Simulation summary

CsMnSb [P4/nmm] was studied in r2SCAN+rVV10, where its current spin polarization along the optimal direction equals 0.0 %, its largest altermagnetic band splitting equals 0.00 eV and its average AM spin splitting equals 0.000 eV.
Within r2SCAN+U+rVV10, Cs2MnCl4F2 [I4/mmm] is found to have a current spin polarization along the optimal direction of 0.0 %, a largest altermagnetic band splitting of 0.00 eV and an average AM spin splitting of 0.000 eV.
Within r2SCAN+rVV10, CsAgCrF6 [Imma] is found to have a current spin polarization along the optimal direction of 0.0 %, a largest altermagnetic band splitting of 0.00 eV, an average AM spin splitting of 0.000 eV and an altermagnetic (AM) stabilisation energy ΔE = min(E_non-AM) − min(EAM) of -59.8 meV per magnetic atom.
Within r2SCAN+U, CoNbO4 [P-42_1m] is found to have a current spin polarization along the optimal direction of 0.0 %, a largest altermagnetic band splitting of 0.00 eV and an average AM spin splitting of 0.000 eV.